Computed values

With r²SCAN, we obtain for ordered CdTe0.5Se0.5 (Cm, No. 8) ([010] axis strained uniaxially by +3%) a longest distance from Cd to its first shell of neighbours of 2.833 Å and a mean transverse strain of -1.118 %.